Relaxed structures from a DFT study of Ag on Mg's site in MgZnSe2 (P-4m2)

They can include metastable forms and reference structures, such as a clean host or a free molecule. Learned potentials proposed many of the starting structures, and made any amorphous part.

A periodic cell (12 Mg, 24 Se and 12 Zn atoms), relaxed in r2SCAN+rVV10:
48
Lattice="-4.0806 -8.1612 -5.8158 4.0806 -8.1612 5.8158 -8.1612 4.0806 5.8158" pbc="T T T"
Zn -2.039 -10.201 -2.907
Zn -6.121 -6.121 -2.911
Zn -2.039 -6.12 -2.907
Se -2.04 -12.241 -1.523
Se -6.122 -8.161 -1.525
Se -2.041 -8.161 -1.523
Se -6.122 -4.081 -1.525
Se -2.041 -4.08 -1.523
Mg 0 -12.242 0.001
Mg -4.081 -8.161 -0.001
Mg 0 -8.161 0
Mg -8.162 -4.08 0.001
Mg -4.081 -4.08 -0.001
Mg 0 -4.08 0
Mg 0 0 0.001
Se 0.001 -14.282 1.524
Se -4.082 -10.201 1.523
Se 0.001 -10.201 1.524
Se -8.16 -6.121 1.524
Se -4.082 -6.121 1.523
Se 0.001 -6.121 1.524
Se -8.16 -2.04 1.524
Se -4.082 -2.04 1.523
Se 0.001 -2.04 1.524
Zn -6.12 -10.204 2.909
Zn -2.04 -10.202 2.905
Zn 2.042 -10.201 2.909
Zn -6.12 -6.123 2.909
Zn -2.04 -6.121 2.905
Zn 2.042 -6.12 2.909
Zn -6.12 -2.042 2.909
Zn -2.04 -2.04 2.905
Se -6.122 -12.243 4.293
Se -6.122 -8.163 4.293
Se -2.042 -8.161 4.291
Se 2.04 -8.161 4.293
Se -6.122 -4.082 4.293
Se -2.042 -4.08 4.291
Se -6.122 -0.002 4.293
Mg -4.081 -8.161 5.817
Mg 0 -8.161 5.815
Mg -4.081 -4.08 5.817
Mg 0 -4.08 5.815
Mg -4.081 0 5.817
Se -4.08 -6.121 7.34
Se -0.001 -6.12 7.339
Se -4.08 -2.04 7.34
Zn -2.039 -6.123 8.725

A periodic cell (1 Ag, 11 Mg, 24 Se and 12 Zn atoms, charge -1), relaxed in r2SCAN+rVV10:
48
Lattice="-4.0806 -8.1612 -5.8158 4.0806 -8.1612 5.8158 -8.1612 4.0806 5.8158" pbc="T T T"
Zn -2.061 -10.222 -2.893
Zn -6.094 -6.101 -2.913
Zn -2.061 -6.097 -2.899
Se -2.026 -12.271 -1.524
Se -6.131 -8.157 -1.523
Se -2.032 -8.155 -1.527
Se -6.125 -4.063 -1.504
Se -2.033 -4.053 -1.517
Mg -4.078 -8.153 -0.021
Mg -0.005 -8.161 -0.004
Mg -8.197 -4.075 -0.011
Mg -4.073 -4.067 -0.001
Mg 0.001 -4.03 0.011
Se -4.063 -10.195 1.496
Se -0.015 -10.213 1.492
Se -8.169 -6.114 1.531
Se -4.079 -6.118 1.522
Se -0.02 -6.11 1.492
Se -8.167 -2.041 1.532
Se -4.077 -2.038 1.538
Se 0.009 -14.236 1.583
Se 0.004 -2.078 1.59
Zn -6.108 -10.227 2.89
Zn -2.033 -10.204 2.901
Zn 2.02 -10.181 2.895
Zn -6.124 -6.126 2.902
Zn -2.031 -6.127 2.906
Zn 2.017 -6.147 2.896
Zn -2.016 -2.057 2.915
Zn -6.124 -2.035 2.906
Se -6.069 -12.243 4.221
Se 1.986 -8.165 4.22
Se -6.12 -8.171 4.274
Se -2.045 -8.166 4.289
Se -6.119 -4.083 4.288
Se -2.048 -4.102 4.311
Se -6.125 0.007 4.283
Mg -8.155 -8.207 5.822
Mg -4.088 -8.171 5.811
Mg 0.031 -8.173 5.793
Mg -4.087 -4.088 5.83
Mg 0.016 -4.096 5.81
Mg -4.088 0.01 5.813
Se -4.082 -6.136 7.333
Se 0.025 -6.139 7.325
Se -4.087 -2.034 7.328
Zn -2.018 -6.103 8.708
Ag -4.084 -4.076 11.617

A periodic cell (1 Ag, 11 Mg, 24 Se and 12 Zn atoms, charge +1), relaxed in r2SCAN+rVV10:
48
Lattice="-4.0806 -8.1612 -5.8158 4.0806 -8.1612 5.8158 -8.1612 4.0806 5.8158" pbc="T T T"
Zn -2.059 -10.156 -2.887
Zn -6.113 -6.18 -2.905
Se -2.047 -12.271 -1.559
Se -6.14 -8.175 -1.497
Se -2.028 -8.153 -1.485
Se -6.15 -4.112 -1.546
Se -2.066 -4.075 -1.501
Mg -4.071 -12.244 -0.006
Mg -8.193 -8.118 0.001
Mg -4.086 -8.142 0.008
Mg -8.206 -4.051 0.008
Mg -4.12 -4.089 0.015
Mg -0.013 -4.023 -0.005
Ag -0.001 -0.026 -0.002
Se -0.012 -10.284 1.479
Se -4.035 -10.197 1.501
Se -8.203 -6.09 1.534
Se -4.082 -6.117 1.544
Se 0.021 -6.107 1.532
Se -8.156 -2.012 1.52
Se -4.112 -2.048 1.537
Se 0.09 -14.315 1.596
Se -0.107 -2.024 1.639
Zn -6.082 -10.12 2.831
Zn -2.017 -10.231 2.904
Zn -6.14 -6.08 2.9
Zn -2.027 -6.134 2.901
Zn -6.143 -2.009 2.92
Zn -2.144 -2.076 2.985
Zn -10.125 -2.036 2.967
Se -6.134 -12.135 4.207
Se 2.055 -8.255 4.196
Se -1.971 -8.184 4.263
Se -6.081 -8.131 4.258
Se -6.131 -4.052 4.287
Se -2.048 -4.124 4.315
Se -6.144 0.051 4.289
Mg -8.13 -8.245 5.743
Mg -4.033 -8.159 5.781
Mg 0.056 -8.181 5.835
Mg -8.142 -4.098 5.83
Mg -4.1 -4.078 5.809
Se -4.08 -6.126 7.313
Se 0.016 -6.118 7.342
Se -4.06 -2.019 7.307
Zn -6.14 -6.205 8.645
Zn -2.067 -6.086 8.704
Zn -6.068 -2.066 8.688

A periodic cell (1 Ag, 11 Mg, 24 Se and 12 Zn atoms, charge +1, atomic moments summing to 1.4 μB), relaxed in r2SCAN+rVV10:
48
Lattice="-4.0806 -8.1612 -5.8158 4.0806 -8.1612 5.8158 -8.1612 4.0806 5.8158" pbc="T T T"
Zn -2.003 -10.181 -2.854
Zn -6.156 -6.123 -2.855
Se -2.033 -12.263 -1.53
Se -6.133 -8.158 -1.501
Se -2.038 -8.156 -1.481
Se -6.183 -4.076 -1.504
Se -2.081 -4.071 -1.519
Mg -4.073 -12.239 -0.004
Mg -4.093 -8.159 0.023
Mg -8.238 -4.079 0.034
Mg -4.124 -4.085 0.019
Ag -0.004 -0.011 -0.003
Se -4.059 -10.212 1.531
Se -0.002 -10.247 1.517
Se -8.175 -6.119 1.54
Se -4.081 -6.121 1.54
Se 0.002 -6.085 1.51
Se -8.178 -2.027 1.523
Se -4.084 -2.038 1.53
Se -0.004 -14.304 1.616
Se 0 -2.028 1.621
Zn -6.126 -10.162 2.857
Zn -2.026 -10.217 2.914
Zn -6.123 -6.11 2.913
Zn -2.032 -6.12 2.898
Zn -6.135 -2.033 2.905
Zn -10.168 -2.054 2.952
Zn -2.083 -2.03 2.953
Se -6.149 -12.246 4.184
Se 2.072 -8.168 4.176
Se -6.094 -8.168 4.278
Se -1.966 -8.166 4.267
Se -6.128 -4.071 4.282
Se -2.026 -4.089 4.284
Se -6.138 0.016 4.273
Mg -8.135 -8.222 5.785
Mg -4.032 -8.177 5.777
Mg 0.07 -8.168 5.825
Mg -8.144 -4.086 5.825
Mg -4.081 -4.074 5.785
Mg -4.108 0.027 5.807
Mg -8.175 0.054 5.784
Se -4.079 -6.132 7.287
Se 0.02 -6.12 7.331
Se -4.07 -2.027 7.3
Zn -6.099 -6.175 8.662
Zn -2.053 -6.157 8.657
Zn -6.099 -2.006 8.655

A periodic cell (1 Ag, 11 Mg, 24 Se and 12 Zn atoms, charge +3), relaxed in r2SCAN+rVV10 with forces of up to 0.11 eV/Å left:
48
Lattice="-4.0806 -8.1612 -5.8158 4.0806 -8.1612 5.8158 -8.1612 4.0806 5.8158" pbc="T T T"
Zn -6.32 -6.205 -2.992
Se -6.146 -8.152 -1.556
Se -6.079 -4.174 -1.634
Se -2.174 -12.068 -1.543
Se -2.036 -8.145 -1.48
Se -2.033 -4.151 -1.458
Mg -8.174 -8.139 -0.004
Mg -4.125 -8.073 -0.008
Ag -11.66 -4.663 0.015
Mg -8.073 -4.09 -0.034
Mg -4.141 -4.125 0.015
Mg 0.027 -8.208 0.063
Mg 0.036 -4.167 0.081
Se -0.56 -14.564 0.904
Se -8.089 -2 1.426
Se -0.031 -10.308 1.525
Se -4.052 -10.11 1.503
Se -8.132 -6.096 1.512
Se -4.069 -2.062 1.5
Se 0.063 -6.195 1.636
Se -4.06 -6.104 1.567
Se -0.074 -2.205 1.749
Zn -6.094 -10.026 2.808
Zn -2.071 -10.246 2.925
Zn -6.093 -6.074 2.921
Zn -2.024 -6.144 2.926
Zn -10.125 -5.984 2.859
Zn -6.089 -2.039 2.883
Zn -2.182 -2.088 3.031
Zn -9.644 -2.091 3.187
Se -5.956 -12.136 4.105
Se -1.931 -8.205 4.265
Se -6.085 -8.113 4.298
Se -2.141 -4.129 4.332
Se -6.179 -4.041 4.279
Se -6.15 -0.013 4.303
Se 2.351 -7.611 4.893
Mg -8.214 -8.123 5.633
Mg -3.991 -8.085 5.746
Mg -4.184 -4.017 5.83
Mg -0.119 -3.976 5.833
Mg -0.03 -8.115 5.937
Se -4.112 -6.081 7.342
Se -0.192 -6.027 7.348
Se -4.096 -1.996 7.375
Zn -6.125 -6.675 8.391
Zn -2.168 -6.151 8.8
Zn -6.062 -1.854 8.786

A periodic cell (1 Ag, 11 Mg, 24 Se and 12 Zn atoms, atomic moments summing to 0.7 μB), relaxed in r2SCAN+rVV10:
48
Lattice="-4.0806 -8.1612 -5.8158 4.0806 -8.1612 5.8158 -8.1612 4.0806 5.8158" pbc="T T T"
Zn -2.047 -10.196 -2.893
Zn -6.104 -6.148 -2.902
Se -2.042 -12.279 -1.547
Se -6.136 -8.166 -1.5
Se -2.025 -8.164 -1.507
Se -6.127 -4.096 -1.53
Se -2.05 -4.073 -1.51
Mg -4.077 -8.153 -0.004
Mg -8.192 -4.071 -0.012
Mg -4.096 -4.083 0.01
Mg -0.006 -4.028 -0.001
Ag -0.012 -0.017 -0.004
Se -0.016 -10.265 1.478
Se -4.046 -10.203 1.494
Se -8.182 -6.106 1.526
Se -4.083 -6.123 1.534
Se 0.002 -6.106 1.514
Se -8.15 -2.035 1.518
Se -4.094 -2.046 1.54
Se 0.061 -14.296 1.601
Se -0.055 -2.045 1.626
Zn -6.091 -10.182 2.852
Zn -2.024 -10.223 2.9
Zn -6.135 -6.106 2.904
Zn -2.032 -6.136 2.904
Zn -10.145 -2.036 2.948
Zn -6.132 -2.023 2.917
Zn -2.093 -2.062 2.967
Se -6.098 -12.19 4.221
Se 2.01 -8.224 4.21
Se -6.103 -8.16 4.262
Se -2.013 -8.181 4.274
Se -6.126 -4.071 4.289
Se -2.047 -4.116 4.311
Se -6.134 0.031 4.286
Mg -8.145 -8.242 5.772
Mg -4.061 -8.171 5.79
Mg 0.034 -8.182 5.811
Mg -8.152 -4.094 5.827
Mg -4.092 -4.09 5.819
Mg 0.011 -4.098 5.812
Mg -4.103 0.017 5.819
Se -4.084 -6.139 7.32
Se 0.019 -6.136 7.338
Se -4.074 -2.036 7.317
Zn -6.146 -6.165 8.669
Zn -2.05 -6.09 8.707
Zn -6.102 -2.079 8.701

A periodic cell (1 Ag, 11 Mg, 24 Se and 12 Zn atoms, charge +2, atomic moments summing to 0.7 μB), relaxed in r2SCAN+rVV10 with forces of up to 0.12 eV/Å left:
48
Lattice="-4.0806 -8.1612 -5.8158 4.0806 -8.1612 5.8158 -8.1612 4.0806 5.8158" pbc="T T T"
Zn -6.355 -6.195 -3.007
Se -6.154 -8.143 -1.554
Se -6.063 -4.175 -1.634
Se -2.148 -12.05 -1.536
Se -2.029 -8.153 -1.486
Se -2.014 -4.152 -1.452
Mg -8.075 -4.095 -0.058
Mg -8.173 -8.129 0
Mg -4.125 -8.081 -0.018
Ag -11.659 -4.658 0.012
Mg -4.131 -4.123 0.014
Mg 0.035 -8.219 0.063
Mg 0.055 -4.166 0.107
Se -0.591 -14.563 0.917
Se -8.082 -2.006 1.427
Se -0.03 -10.32 1.528
Se -4.065 -10.117 1.492
Se -8.138 -6.082 1.512
Se -4.073 -2.055 1.494
Se 0.061 -6.213 1.636
Se -4.061 -6.11 1.562
Se -0.085 -2.216 1.732
Zn -6.105 -10.048 2.817
Zn -10.162 -6.006 2.843
Zn -2.088 -10.249 2.918
Zn -6.103 -6.077 2.92
Zn -2.026 -6.138 2.935
Zn -6.078 -2.023 2.888
Zn 2.088 -5.918 2.987
Zn -2.172 -2.079 3.021
Zn -9.643 -2.094 3.188
Se -5.937 -12.132 4.113
Se -1.934 -8.209 4.266
Se -6.086 -8.112 4.301
Se -2.129 -4.12 4.336
Se -6.164 -4.039 4.282
Se -6.15 -0.005 4.307
Se 2.344 -7.584 4.892
Mg -8.217 -8.156 5.644
Mg -3.993 -8.088 5.748
Mg -4.166 -4.012 5.837
Mg -0.093 -4 5.828
Mg -0.015 -8.111 5.922
Se -4.112 -6.08 7.346
Se -0.221 -6.047 7.335
Se -4.106 -1.985 7.371
Zn -6.123 -6.669 8.398
Zn -2.154 -6.123 8.812

A periodic cell (1 Ag, 23 Mg, 48 Se and 24 Zn atoms, charge -1), relaxed in r2SCAN+rVV10:
96
Lattice="0 8.1612 11.6317 8.1612 -12.2419 0 8.1612 12.2419 0" pbc="T T T"
Mg 8.162 -8.197 0.009
Mg 4.066 -4.071 0.004
Mg 8.162 -4.081 0.003
Mg 12.256 -4.072 0.004
Mg 4.067 4.069 -0.001
Mg 8.161 8.201 0.013
Se 8.162 -6.118 1.521
Se 4.074 -2.039 1.537
Se 8.162 -2.037 1.526
Se 12.251 -2.039 1.537
Se 4.074 2.038 1.534
Se 8.162 2.034 1.517
Se 12.25 2.038 1.531
Se 4.081 6.117 1.522
Se 8.162 6.113 1.514
Se 12.243 6.118 1.52
Se 8.165 -10.163 1.568
Se 8.163 10.168 1.573
Zn 6.123 -6.121 2.907
Zn 10.199 -6.122 2.909
Zn 6.115 -2.039 2.901
Zn 10.208 -2.04 2.901
Zn 6.119 2.036 2.893
Zn 10.207 2.035 2.891
Zn 2.009 2.055 2.912
Zn 14.317 2.058 2.904
Zn 6.126 6.118 2.903
Zn 10.199 6.118 2.902
Zn 6.154 10.192 2.917
Zn 10.171 10.19 2.917
Se 6.124 -4.077 4.289
Se 10.198 -4.078 4.289
Se 2.042 0.004 4.295
Se 6.126 0.003 4.286
Se 10.198 0.003 4.285
Se 14.283 0.009 4.293
Se 2.055 4.097 4.313
Se 6.133 4.07 4.283
Se 10.191 4.071 4.282
Se 14.27 4.098 4.31
Se 6.112 8.139 4.307
Se 10.211 8.138 4.308
Mg 8.161 -8.156 5.819
Mg 8.16 -4.083 5.822
Mg 4.074 0.007 5.805
Mg 8.161 -0.001 5.816
Mg 12.249 0.007 5.803
Mg 4.099 4.078 5.816
Mg 8.162 4.083 5.819
Mg 12.225 4.077 5.813
Mg 4.075 8.154 5.822
Mg 8.161 8.152 5.817
Mg 12.247 8.153 5.823
Mg 8.161 12.238 5.811
Se 8.162 -6.124 7.337
Se 8.162 -2.036 7.328
Se 4.088 2.039 7.344
Se 8.162 2.044 7.342
Se 12.238 2.039 7.342
Se 4.102 6.108 7.332
Se 12.223 6.105 7.331
Se 4.096 10.212 7.317
Se 8.161 10.195 7.344
Se 12.228 10.212 7.318
Se 8.163 14.277 7.344
Se 8.161 6.117 7.354
Zn 6.11 -2.072 8.713
Zn 10.213 -2.072 8.713
Zn 6.123 2.034 8.735
Zn 10.202 2.033 8.732
Zn 2.053 6.148 8.719
Zn 6.119 6.124 8.736
Zn 10.205 6.124 8.733
Zn 14.272 6.148 8.719
Zn 6.116 10.19 8.721
Zn 10.206 10.191 8.721
Zn 6.121 14.284 8.73
Zn 10.204 14.285 8.731
Se 6.125 -0.01 10.095
Se 10.198 -0.01 10.095
Se 2.037 4.084 10.099
Se 6.118 4.08 10.115
Se 10.206 4.079 10.114
Se 14.287 4.083 10.098
Se 2.082 8.16 10.053
Se 6.117 8.161 10.119
Se 10.203 8.16 10.117
Se 14.242 8.162 10.054
Se 6.116 12.234 10.106
Se 10.207 12.234 10.106
Ag 8.163 -4.079 11.62
Mg 4.037 8.16 11.625
Mg 8.16 8.158 11.626
Mg 12.281 8.159 11.623
Mg 8.161 12.239 11.626
Mg 12.255 12.231 11.629

A periodic cell (24 Mg, 48 Se and 24 Zn atoms), relaxed in r2SCAN+rVV10:
96
Lattice="0 8.1612 11.6317 8.1612 -12.2419 0 8.1612 12.2419 0" pbc="T T T"
Mg 8.161 -8.161 0
Mg 4.08 -4.08 0
Mg 8.161 -4.08 0.001
Mg 12.241 -4.08 0
Mg -0.001 0.001 0
Mg 4.08 0.001 0
Mg 8.161 0.001 0
Mg 12.241 0.001 0
Mg 4.08 4.082 0
Mg 8.161 4.081 0
Mg 12.241 4.081 0
Mg 8.161 8.162 0.001
Se 8.162 -10.201 1.527
Se 8.162 -6.121 1.526
Se 4.081 -2.04 1.527
Se 8.162 -2.039 1.526
Se 12.242 -2.04 1.527
Se 4.081 2.041 1.527
Se 8.162 2.041 1.527
Se 12.242 2.041 1.527
Se 4.081 6.122 1.527
Se 8.162 6.121 1.526
Se 12.242 6.121 1.527
Se 8.162 10.203 1.527
Zn 6.121 -6.122 2.907
Zn 10.202 -6.122 2.907
Zn 6.121 -2.041 2.907
Zn 10.202 -2.041 2.907
Zn 2.041 2.04 2.908
Zn 6.121 2.04 2.908
Zn 10.202 2.039 2.908
Zn 14.282 2.04 2.908
Zn 6.121 6.12 2.907
Zn 10.202 6.12 2.907
Zn 6.121 10.201 2.907
Zn 10.202 10.201 2.907
Se 6.121 -4.081 4.289
Se 10.202 -4.081 4.289
Se 2.04 -0.001 4.29
Se 6.121 -0.001 4.29
Se 10.201 -0.001 4.29
Se 14.282 -0.001 4.29
Se 2.04 4.08 4.289
Se 6.121 4.08 4.29
Se 10.202 4.08 4.289
Se 14.282 4.08 4.29
Se 6.121 8.161 4.289
Se 10.202 8.161 4.289
Mg 8.161 -4.08 5.816
Mg 4.08 0 5.816
Mg 8.161 0.001 5.816
Mg 12.241 0 5.816
Mg -0.001 4.082 5.816
Mg 4.08 4.081 5.816
Mg 8.161 4.082 5.816
Mg 12.241 4.081 5.816
Mg 4.08 8.162 5.816
Mg 8.161 8.162 5.816
Mg 12.241 8.162 5.816
Mg 8.161 12.243 5.816
Se 8.162 -6.12 7.343
Se 8.162 -2.04 7.342
Se 4.081 2.041 7.342
Se 8.162 2.041 7.342
Se 12.242 2.041 7.342
Se 4.081 6.122 7.342
Se 8.162 6.122 7.343
Se 12.242 6.122 7.342
Se 4.081 10.202 7.343
Se 8.162 10.202 7.342
Se 12.242 10.202 7.343
Se 8.162 14.283 7.342
Zn 6.121 -2.041 8.723
Zn 10.202 -2.041 8.723
Zn 6.121 2.04 8.723
Zn 10.202 2.04 8.723
Zn 2.041 6.12 8.724
Zn 6.121 6.12 8.723
Zn 10.202 6.12 8.723
Zn 14.282 6.12 8.724
Zn 6.122 10.201 8.723
Zn 10.202 10.201 8.723
Zn 6.121 14.282 8.723
Zn 10.202 14.281 8.723
Se 6.121 -0.001 10.105
Se 10.202 -0.001 10.105
Se 2.04 4.08 10.105
Se 6.121 4.08 10.105
Se 10.201 4.08 10.105
Se 14.282 4.08 10.105
Se 2.04 8.161 10.105
Se 6.121 8.161 10.105
Se 10.202 8.161 10.105
Se 14.282 8.161 10.105
Se 6.121 12.241 10.105
Se 10.202 12.241 10.105

A periodic cell (1 Ag, 23 Mg, 48 Se and 24 Zn atoms, atomic moments summing to 0.7 μB), relaxed in r2SCAN+rVV10:
96
Lattice="0 8.1612 11.6317 8.1612 -12.2419 0 8.1612 12.2419 0" pbc="T T T"
Mg 8.162 -4.106 0
Mg 12.247 -4.077 -0.001
Ag 8.16 12.235 0.003
Se 8.17 -6.173 1.508
Se 8.157 -2.056 1.52
Se 4.053 -2.028 1.522
Se 12.247 -2.047 1.54
Se 4.096 2.044 1.53
Se 8.174 2.047 1.516
Se 12.28 2.025 1.52
Se 4.087 6.117 1.516
Se 12.245 6.118 1.509
Se 8.162 6.158 1.511
Se 8.223 -10.227 1.593
Se 8.111 10.217 1.599
Zn 6.128 -6.131 2.886
Zn 10.207 -6.128 2.894
Zn 6.108 -2.04 2.887
Zn 10.199 -2.042 2.9
Zn 2.089 2.047 2.943
Zn 6.136 2.036 2.902
Zn 10.222 2.034 2.882
Zn 14.312 2.018 2.912
Zn 6.124 6.117 2.897
Zn 10.205 6.123 2.889
Zn 10.184 10.224 2.917
Zn 6.089 10.188 2.963
Se 6.124 -4.087 4.264
Se 10.195 -4.086 4.273
Se 2.063 0.004 4.318
Se 6.125 -0.006 4.28
Se 10.206 0.002 4.278
Se 14.284 0.001 4.312
Se 2.064 4.094 4.305
Se 6.135 4.077 4.282
Se 10.197 4.075 4.263
Se 14.296 4.075 4.278
Se 6.112 8.133 4.312
Se 10.198 8.162 4.279
Mg 8.157 -4.084 5.803
Mg 4.103 0.001 5.833
Mg 8.165 0.003 5.804
Mg 12.239 0.016 5.813
Mg 0.01 4.073 5.811
Mg 4.102 4.085 5.828
Mg 8.171 4.083 5.816
Mg 12.237 4.064 5.787
Mg 4.063 8.153 5.818
Mg 8.164 8.159 5.825
Mg 12.249 8.152 5.802
Mg 8.171 12.24 5.831
Se 8.151 -6.127 7.323
Se 8.18 -2.037 7.319
Se 8.163 2.038 7.341
Se 12.246 2.049 7.344
Se 12.22 6.095 7.306
Se 4.114 10.213 7.309
Se 12.252 10.187 7.338
Se 8.17 14.285 7.349
Se 4.088 2.044 7.356
Se 4.08 6.124 7.352
Se 8.163 6.119 7.353
Se 8.178 10.195 7.354
Zn 6.149 -2.089 8.708
Zn 10.236 -2.036 8.681
Zn 6.129 2.022 8.736
Zn 10.204 2.046 8.72
Zn 6.12 6.121 8.735
Zn 10.208 6.122 8.728
Zn 14.26 6.102 8.686
Zn 2.02 6.156 8.716
Zn 6.13 10.191 8.727
Zn 10.219 10.195 8.737
Zn 6.126 14.278 8.724
Zn 10.206 14.301 8.741
Se 6.142 -0.043 10.095
Se 10.219 -0.007 10.081
Se 2.031 4.114 10.109
Se 6.121 4.071 10.108
Se 10.205 4.08 10.107
Se 14.274 4.082 10.091
Se 14.279 8.109 10.059
Se 2.047 8.203 10.059
Se 6.119 8.158 10.118
Se 10.216 8.156 10.118
Se 6.13 12.235 10.101
Se 10.218 12.247 10.107
Mg 8.188 -0.078 11.607
Mg 4.072 4.092 11.628
Mg 12.287 8.141 11.626
Mg 4.043 8.176 11.62
Mg 8.166 8.156 11.63
Mg 4.087 12.236 11.623
Mg 12.264 12.228 11.626
Mg 8.172 12.258 11.627
Mg 8.145 16.389 11.62

A periodic cell (12 Mg, 24 Se and 12 Zn atoms), relaxed in HSE06:
48
Lattice="-4.0806 -8.1612 -5.8158 4.0806 -8.1612 5.8158 -8.1612 4.0806 5.8158" pbc="T T T"
Zn -2.04 -10.201 -2.908
Zn -6.121 -6.121 -2.908
Zn -2.04 -6.12 -2.908
Se -2.041 -12.241 -1.518
Se -6.122 -8.161 -1.519
Se -2.041 -8.161 -1.518
Se -6.122 -4.08 -1.519
Se -2.041 -4.08 -1.518
Mg 0 -12.242 0.001
Mg -4.082 -8.161 -0.001
Mg 0 -8.161 0
Mg -8.161 -4.081 0
Mg -4.082 -4.081 -0.001
Mg 0 -4.08 0
Mg 0 0 0.001
Se 0 -14.282 1.519
Se -4.081 -10.201 1.518
Se 0 -10.201 1.519
Se -8.161 -6.121 1.519
Se -4.081 -6.121 1.518
Se 0 -6.121 1.519
Se -8.161 -2.04 1.519
Se -4.081 -2.04 1.518
Se 0 -2.04 1.519
Zn -6.12 -10.203 2.908
Zn -2.04 -10.201 2.907
Zn 2.041 -10.201 2.908
Zn -6.12 -6.122 2.908
Zn -2.04 -6.121 2.907
Zn 2.041 -6.12 2.908
Zn -6.12 -2.041 2.908
Zn -2.041 -2.04 2.907
Se -6.121 -12.243 4.298
Se -6.121 -8.162 4.298
Se -2.041 -8.161 4.296
Se 2.04 -8.161 4.298
Se -6.121 -4.081 4.298
Se -2.041 -4.081 4.296
Se -6.121 -0.001 4.298
Mg -4.08 -8.161 5.816
Mg -0.001 -8.161 5.815
Mg -4.08 -4.081 5.816
Mg -0.001 -4.08 5.815
Mg -4.08 0 5.816
Se -4.08 -6.121 7.335
Se 0 -6.121 7.333
Se -4.08 -2.04 7.335
Zn -2.039 -6.122 8.724

The host's own cell (1 Mg, 2 Se and 1 Zn atoms), relaxed in HSE06 with the lattice held:
4
Lattice="4.0806 0 0 0 4.0806 0 0 0 5.8158" pbc="T T T"
Mg 0 0 0
Se 0 2.04 1.52
Zn 2.04 2.04 2.908
Se 2.04 0 4.296

A periodic cell (1 Ag, 11 Mg, 24 Se and 12 Zn atoms, net moment 1 μB), relaxed in HSE06:
48
Lattice="-4.0806 -8.1612 -5.8158 4.0806 -8.1612 5.8158 -8.1612 4.0806 5.8158" pbc="T T T"
Zn -2.041 -10.195 -2.887
Zn -6.116 -6.149 -2.9
Se -2.043 -12.283 -1.544
Se -6.136 -8.166 -1.493
Se -2.023 -8.165 -1.498
Se -6.12 -4.095 -1.521
Se -2.046 -4.072 -1.513
Mg -4.075 -8.15 -0.004
Mg 0.011 -8.176 0.019
Mg -8.195 -4.07 -0.019
Mg -4.088 -4.081 0.01
Mg -0.007 -4.017 -0.004
Ag -0.009 -0.018 -0.009
Se -0.012 -10.278 1.469
Se -4.051 -10.2 1.481
Se -8.182 -6.102 1.52
Se -4.085 -6.12 1.524
Se 0 -6.095 1.505
Se -8.152 -2.036 1.513
Se -4.091 -2.042 1.533
Se 0.053 -14.324 1.592
Se -0.049 -2.017 1.617
Zn -6.093 -10.189 2.854
Zn -2.028 -10.225 2.894
Zn -6.134 -6.106 2.904
Zn -2.035 -6.14 2.903
Zn -10.146 -2.043 2.948
Zn -6.13 -2.02 2.918
Zn -2.093 -2.06 2.968
Se -6.105 -12.191 4.239
Se 2.021 -8.222 4.231
Se -6.108 -8.163 4.264
Se -2.02 -8.185 4.282
Se -6.128 -4.069 4.296
Se -2.046 -4.117 4.318
Se -6.137 0.036 4.291
Mg -8.147 -8.254 5.767
Mg -4.069 -8.169 5.79
Mg 0.037 -8.182 5.802
Mg -4.093 -4.092 5.823
Mg 0.014 -4.1 5.814
Mg -4.107 0.018 5.82
Se -4.077 -6.141 7.318
Se 0.021 -6.141 7.324
Se -4.077 -2.034 7.312
Zn -6.14 -6.155 8.673
Zn -2.041 -6.081 8.709
Zn -6.106 -2.088 8.705

A periodic cell (1 Ag, 11 Mg, 24 Se and 12 Zn atoms, charge -1), relaxed in HSE06:
48
Lattice="-4.0806 -8.1612 -5.8158 4.0806 -8.1612 5.8158 -8.1612 4.0806 5.8158" pbc="T T T"
Zn -2.066 -10.222 -2.898
Zn -6.09 -6.098 -2.909
Zn -2.065 -6.096 -2.898
Se -2.023 -12.272 -1.52
Se -6.131 -8.153 -1.515
Se -2.03 -8.157 -1.527
Se -6.126 -4.062 -1.49
Se -2.025 -4.05 -1.51
Mg 0.006 -12.295 0.007
Mg -4.074 -8.15 -0.024
Mg -0.006 -8.161 -0.003
Mg -8.203 -4.074 -0.009
Mg -4.068 -4.065 -0.001
Mg 0.004 -4.023 0.014
Se -4.064 -10.191 1.484
Se -0.013 -10.217 1.481
Se -8.172 -6.114 1.524
Se -4.083 -6.117 1.515
Se -0.018 -6.106 1.484
Se -8.17 -2.039 1.53
Se -4.07 -2.037 1.535
Se 0.009 -14.251 1.571
Se 0.003 -2.065 1.574
Zn -6.107 -10.235 2.889
Zn -2.034 -10.209 2.897
Zn 2.019 -10.18 2.896
Zn -6.128 -6.126 2.903
Zn -2.032 -6.127 2.905
Zn 2.017 -6.15 2.897
Zn -2.008 -2.052 2.918
Zn -6.122 -2.031 2.905
Se -6.081 -12.245 4.239
Se 1.999 -8.166 4.233
Se -6.124 -8.176 4.276
Se -2.048 -8.17 4.296
Se -6.12 -4.081 4.294
Se -2.05 -4.101 4.32
Se -6.126 0.013 4.286
Mg -4.093 -8.172 5.809
Mg 0.036 -8.175 5.789
Mg -4.088 -4.09 5.835
Mg 0.019 -4.098 5.812
Mg -4.09 0.01 5.813
Se -4.084 -6.14 7.33
Se 0.029 -6.144 7.32
Se -4.087 -2.032 7.324
Zn -2.018 -6.096 8.707
Ag -4.085 -4.077 11.616
